Calculated properties

diffusion of Mg along the Σ11 (113)[1-10] symmetric tilt GB in fcc Ir by RPBE (remark: the same calculation in r2SCAN missed its lab check) -> relative energy of substitutional Mg, referenced to the most stable Mg state there 0.00 eV, energy of substitutional Mg paired with an Ir-site vacancy, relative to the lowest-energy Mg state there 0.88 eV
amorphous Al2O3 with 7.2 OH per nm², C atom (bonded to 3 H and C; one of 8 alike) of intact adsorbed Hf(NEt2)4, coverage 0.45 per nm² by r2SCAN ΔSCF on r2SCAN+rVV10 geometries (remark: its lab check passed, but had no case like this; one small patch, and a learned potential made the glass; the surface is metastable, as it has a lower form; at best metastable, as a reacted form is lower) -> C 1s BE (vs. E_vac of the adsorbate-free surface, one-point calibration to experiment) 289.09 eV
Si(100)-(2×1) surface made up of H–Si–Si–OH dimers with all OH groups on one side of the row, band of the Si-O stretch of O bonded to Mo and Si (mixed with the Mo-O stretch of O bonded to Mo and Si; one mode per cell) at the reacting site before the step O-H* + O-MoO2Cl* → (O)2MoO2* + HCl (earlier: MoO2Cl2 binds at O-H and loses Cl as HCl), A_cell = 1.2 nm² by rev-vdW-DF2 -> harmonic normal-mode frequency 534 cm⁻¹
(Li, Hf) co-doped layered hexagonal AlN with 4.17% Li and 8.33% Hf on the cation sites, layers held flat, σ = 0, single SQS configuration, Al₄₂Hf₄Li₂N₄₈ by HSE06 on r2SCAN+rVV10 geometries (remark: not checked against measurements) -> energy referenced to the wurtzite polymorph 153.1 meV per formula unit
bare rutile GeO2(110), ordered monolayer of the phosphonic acid C10H6F17O3P (R-PO(OH)2 → RPO3H* + H*, R = 1H,1H,2H,2H-perfluorodecyl, H* on a surface anion) by optB88-vdW on rev-vdW-DF2 geometries (remark: not checked against measurements; sensitive to the slab's thickness; a small difference, which magnifies errors; at one density or more, a proton has passed between the heads, so the equation gives their average form) -> incremental reaction energy per added molecule (2.80 → 3.74 nm⁻², negative if exothermic) -2.6 eV
Cu in Fm-3m, randomly placed Cl atoms on Cu sites, 5.8 per 100 lattice sites, atoms at rest, averaged over directions by LDA + Kubo-Greenwood on PBEsol geometries -> ρ0 50.7 μΩ cm, residual electrical resistivity normalized by defect concentration 8.8 μΩ cm per % of sites
WN in Pm-3m, Bi migration by the interstitial mechanism by PBEsol on r2SCAN geometries (remark: not checked against measurements; a lower path may be missing) -> barrier to long-range 3D migration 4.33 eV, highest saddle-point energy along the Bi diffusion path relative to bulk Bi 10.92 eV, migration barrier for purely interstitial diffusion, without occupying a host lattice site 4.49 eV
tantalum silicide (TaSi₂) in P6₂22, hexagonal, vacancy-mediated migration of Ir, substitutional on the Si site, paired with V_Si by DFT (r2SCAN) (remark: not checked against measurements; activation energies built on it missed their lab check) -> migration energy along [001] 1.15 eV, upper bound on the migration barrier for three-dimensional diffusion 1.34 eV, highest saddle-point energy for solute jumps, relative to the most stable solute–vacancy pair 1.07 eV
amorphous In-Ga-Zn oxide (In:Ga:Zn = 1:1:4), Zn atom (bonded to 4 O; to 5 O without the defect; 3.72 Å from the defect) at interstitial H (charge +1; as a hydroxyl; nearest metals Zn at 2.4 Å, In at 2.5 Å, Zn at 2.5 Å, In at 2.6 Å and Zn at 2.7 Å) by LAK on r2SCAN geometries (remark: such values missed their lab check; a learned potential made the glass; includes a lasting rearrangement of the glass) -> ⁶⁷Zn NMR quadrupolar coupling parameter C_Q 22.9 MHz
C in Fd-3m, cubic, Al_{C}–Al_{C}, lowest-energy structure taken separately for each charge by hybrid DFT (HSE06) (remark: the pair may not be bound) -> Ω_rel for q = -1 with EF at the valence-band maximum 17.8 Å3, trace of the relaxation volume tensor for q = -1, EF at the CBM 16.9 Å3, biaxial strain coefficient of the defect formation energy ((001) plane, tensile positive), lowest value over all orientations, charge state -1, Fermi energy at the valence-band edge -976 meV/%, maximum dE_f/dε over defect orientations for biaxial tensile strain in the (001) plane, q = -1, EF at the VBM -807 meV/%, rate of change of the formation energy with uniaxial-stress tensile strain along [110], q = -1, Fermi energy at the valence band edge, lowest value over orientations -505 meV/%, maximum strain derivative of the defect formation energy over orientations, uniaxial tension along [110], charge state -1, Fermi level at the VBM -294 meV/%
thermal ALD of Ni2Al3 on Al-terminated Ni2Al3(10-11) from Ni(dmap)2, then Al(CH3)3, doses: 10 Pa for 2 s then 100 Pa for 10 s, with 5 s purges, dmap: 1-dimethylamino-2-propoxide by a mean-field microkinetic model on RPBE//rev-vdW-DF2 (worse than guessing on published processes) (remark: this model missed its lab check; growth from the precursor alone may be false; the precursor already loosens a ligand as it lands; the model has no sink for the precursor's carbon, so any that stays limits growth; saturation is unsure, as dense layers rebuild the surface; the cycles deposit an excess of the co-reactant's metal, with solid C favoured; the co-reactant alone keeps depositing its own metal) -> net Al loading per cycle at T = 400 °C 20 atoms/nm², net Ni loading per cycle at T = 400 °C 0.12 atoms/nm²
rutile TiO₂ in P4₂/mnm, tetragonal, Zn_{Ti} defect, charge -1, spin 1/2, about Cs symmetry, nucleus: Ti with 6 O at 1.92 to 2.03 Å, 4.52 Å from the atom with the most spin, mean of 2 alike by r2SCAN on HSE06 geometries (remark: this charge is never the stable one) -> e²qQ/h of ⁴⁷Ti -18.0 MHz, integrated spin magnetization in the atom's Voronoi volume 0.000 electrons
α-quartz SiO₂ in P3₂21, trigonal, Zr_{Si}–Zr_{Si}, +1 charge state, S = 1/2, symmetry close to C1 by PBEsol on HSE06 geometries -> integrated spin density summed over all O sites 1.02 electrons, integrated spin density summed over all Si sites 0.00 electrons, integrated spin density summed over all Zr sites -0.02 electrons
6-layer WS₂ in AbA BcB CaC BcB CaC BcB stacking, site order: bottom to top, uppercase = anion by optB86b-vdW (remark: not checked against measurements; this method probably binds layers somewhat too strongly) -> areal binding energy per interlayer interface 25.14 meV/Å²
amorphous In-Ga-Zn oxide (In:Ga:Zn = 2:3:1), O atom (bonded to 3 In and 1 Ga; 2.96 Å from the defect) at an O vacancy (charge +2; the missing O was bonded to 2 In and 2 Ga; nearest metals Ga at 2.4 Å, In at 2.5 Å, Ga at 2.6 Å, In at 2.9 Å and In at 3.6 Å) by LAK on r2SCAN geometries (remark: such values missed their lab check; a learned potential made the glass) -> ¹⁷O NMR quadrupolar coupling parameter C_Q 3.11 MHz
Pd_i in amorphous Si₃N₄, defect charge -1, EF at mid-gap, mean over cells (lowest-energy site in each) by DD-PBE0 on r2SCAN geometries (remark: not checked against measurements; a learned potential made the glass; the guest binds to a flaw of the glass in some cells; charge or spin leaves the guest in some cells; the glass settled further in some cells) -> solution energy relative to an isolated Pd atom -1.31 eV
rhombohedral LiNbO₃ in R3c, rhombohedral, Pb_{Li} defect by r2SCAN with HSE06 band edges -> ZPL energy for electron capture by the +2 charge state 2.64 eV, lattice relaxation energy for electron capture by the +2 charge state 0.90 eV, average phonon energy for electron capture in charge state +2 65 meV, lower-bound estimate of the Huang–Rhys parameter S for electron trapping in charge state +2 13.9, configuration-coordinate crossing-point barrier for electron capture by the +2 charge state 0.84 eV, luminescence band width at 300 K for capture of an electron by the defect with charge +2 0.62 eV
tantalum nitride (TaN) in P-62m, hexagonal, cleavage fracture on (0001) planes, ε polymorph, split-plane cleavage (one layer's atoms shared across the two surfaces), one face N-terminated, the other exposing Ta and N by DFT (r2SCAN) (remark: r2SCAN probably overstates the clean faces' magnetism; this cut was chosen for its relaxed work, and a flat one may break fewer bonds) -> decohesion stress at 0.15 Å opening without atomic relaxation 35.8 GPa, decohesion stress at 0.3 Å opening without atomic relaxation 55.6 GPa, decohesion stress at 0.45 Å opening without atomic relaxation 63.7 GPa, decohesion stress at 0.53 Å opening without atomic relaxation 64.7 GPa, decohesion stress at 0.6 Å opening without atomic relaxation 63.7 GPa, decohesion stress at 0.8 Å opening without atomic relaxation 54.6 GPa
HfO₂ (Pbcn, SG 60) with beryllium at 3.12% of cation sites, charge neutrality being kept by oxygen vacancies at 1.56% of oxygen sites, film constrained in plane to the (001) net of the polar phase, biaxially strained by 0%, own lowest-energy orientation, alloy modeled by one Hf₃₁BeO₆₃ SQS by HSE06 on r2SCAN+rVV10 geometries (remark: not checked against measurements) -> theoretical electronic band gap (counting any defect levels) 5.78 eV
one W adatom on the Ag(111) surface biaxially compressed by 3% by transition-state theory on RPBE with r2SCAN+rVV10's prefactor (remark: not checked against measurements; only a scale, as the barrier is under 3 kT) -> hopping rate per path in the easiest direction at 25 °C 5.2e+11 s⁻¹, hopping rate per path in the easiest direction at 100 °C 5.9e+11 s⁻¹, hopping rate per path in the easiest direction at 250 °C 6.9e+11 s⁻¹, hopping rate per path in the easiest direction at 400 °C 7.5e+11 s⁻¹
3C-SiC in F-43m, cubic, Y_{Si} defect, q = +1, 2 unpaired spins, without phonon-carrier scattering by HSE06 (partly with r2SCAN force constants) + T-matrix and Boltzmann transport (remark: the same calculation in r2SCAN missed its lab check on dopants that give free carriers; the defect's scattering is probably a little low; leaves out scattering by the defect's spin or reorientation; may not be converged in the phonon mesh; from a small supercell, whose images affect the defect strongly) -> lattice thermal conductivity at 300 K for a defect concentration of 1 × 10¹⁷ cm⁻³ 536 W/m-K, κL at 300 K with 1 × 10¹⁸ defects/cm³ 503 W/m-K, κL at 300 K with 1 × 10¹⁹ defects/cm³ 380 W/m-K, lattice thermal conductivity κL (300 K, 1e20 defects/cm³) 171 W/m-K
rutile GeO2 (P42/mnm) with Ta on 4.17% of the Ge sites (1.5×10²¹ cm⁻³), periodic array of neutral dopants, at the undoped r2SCAN lattice, no spin-orbit coupling by HSE06 on r2SCAN geometries (remark: not checked against measurements) -> ΔEV on doping (host-core aligned) -0.012 eV, valence-band-edge spectral weight after doping 99 %, percentage contribution of tantalum to the valence band maximum (VBM) 0.1 %, VBM spin splitting (minority − majority) -0.003 eV, change in CBM energy due to doping, with the host atom cores as reference 0.199 eV, retained spectral weight at the conduction band minimum (CBM) 93 %
amorphous indium zinc oxide with an atomic In:Zn ratio of 1:2, Zn atom (neighbours O at 1.94, 1.98 and 1.99 Å; H at 1.67 Å; nearest metal Zn at 2.98 Å; 1.67 Å from the defect) at an O vacancy holding one H (charge -1; as H on metal; the missing O was bonded to 3 In and 1 Zn; nearest metals In at 2.2 Å, In at 2.2 Å, Zn at 2.3 Å, In at 2.3 Å and In at 3.1 Å) by r2SCAN ΔSCF (remark: not checked against measurements; a learned potential made the glass; it may ionize in a larger cell; metals trap two of the electrons, and in HSE06 such forms are almost never as stable as charge +1; without the cell's charged background, about 0.2 eV higher per unit of positive charge) -> zinc 2p core-level binding energy minus its mean value in the film without defects 0.00 eV
O at an interstitial site in amorphous Ga-Zn oxide (Ga:Zn = 1:5 at. ratio), at a site where it relaxes in charge state 0 to a peroxide ion, with O–Zn bonds of 2.01, 2.05 and 2.08 Å on one O and 2.00 and 2.14 Å on the other by DFT (r2SCAN) (remark: a learned potential made the glass; not checked against measurements, and a related check on crystals missed; a single hole may be bound too weakly; one site in one model; includes a lasting rearrangement of the glass; a lower form of another sort isn't counted) -> charge-state transition level (-2/-1) referenced to the VBM 0.10 eV
one Ag adatom on the Ni(111) surface biaxially compressed by 1.5% by r2SCAN+rVV10 (remark: this method missed its lab check on metal adatoms) -> adatom binding energy relative to the free atom (negative = bound) -2.797 eV
aqueous cleavage of the Si-N bond of SiCl(OH)2-NHSiH3 (a cluster model of nitride with leftover Cl) by OH⁻ with N(CH3)4⁺, 3 additional explicit water molecules, 1 M preassociated etchant, alternative associative pathway, not the lowest path found by r2SCAN-D4/SMD//B3LYP-D4 (remark: this method missed its lab check; ωB97M-V's Si-N barriers are far below those from measured etch rates) -> Gibbs energy of activation at 25 °C taken as the largest increase from the reactants or any preceding minimum 65.1 kJ/mol
PtAl intermetallic in P2₁3, cubic, one extra Al atom, on a Pt site, having kicked out the Pt atom by r2SCAN + defect scattering theory (remark: not checked against measurements; only the initial slope, as a whole at.% may add far less; may not be converged with the cell's size; a host atom left its site as it relaxed) -> dilute-limit defect resistivity per at.% 67.6 μΩ cm per at.%
zinc indium gallium oxide (ZnInGaO₄) in R3m, rhombohedral, vanadium incorporated on the In sublattice, modeled as ordered, q = +2 defects at 1E20/cm³, no phonon scattering by electrons or holes by HSE06 (partly with r2SCAN force constants) + T-matrix and Boltzmann transport (remark: the same calculation in r2SCAN missed its lab check on dopants that give free carriers; the defect's scattering is probably a little low; the change in the bonds probably reaches beyond the atoms calculated; the real, disordered material conducts heat much less well) -> mean phonon-defect scattering rate at 1 THz (force-constant perturbation only) 1.3 ns⁻¹, mean phonon-defect scattering rate at 1.5 THz (force-constant perturbation only) 9.2 ns⁻¹
BN in F-43m, cubic, Mgᵢ defect, 1 × 10²⁰ neutral defects per cubic centimeter by HSE06 (partly with r2SCAN force constants) + T-matrix and Boltzmann transport (remark: the same calculation in r2SCAN missed its lab check; from a small supercell, whose images affect the defect strongly) -> lattice thermal conductivity (LTC) at T = 200 K 473 W/m-K, lattice thermal conductivity (LTC) at T = 400 K 229 W/m-K, lattice thermal conductivity (LTC) at T = 600 K 199 W/m-K
B at an Zr site in a-Cu₅₀Zr₅₀, avg. over sites by PBEsol on r2SCAN geometries (remark: not checked against measurements; a learned potential made the glass; only 1 site gave a value) -> substitutional energy with respect to bulk boron and bulk zirconium 0.99 eV
ordered Hf₀.₅Zr₀.₅O₂ in Pc, monoclinic, Si_{Hf}–Si_{Hf}, polar orthorhombic phase, Hf and Zr in alternate (001) planes, charge -1, spin 1/2, about C1 symmetry, nucleus: Hf with 7 O at 2.04 to 2.33 Å, 3.53 Å from the atom with the most spin by PBEsol on HSE06 geometries (remark: this charge is never the stable one) -> integrated spin magnetization in the atom's Voronoi volume 0.014 electrons
clean Ru(0001) surface, band of the skeletal bend at W bonded to five F and three Ru (mixed with the Ru-F stretch of F bonded to Ru and W; the higher in wavenumber of 2 such; one mode per cell) at the reacting site after the step WF6 → WF5* + F*, A_cell = 1.0 nm² by rev-vdW-DF2 (remark: not checked against measurements; the product may have lower forms) -> out-of-plane IR intensity per cell 0.0 km/mol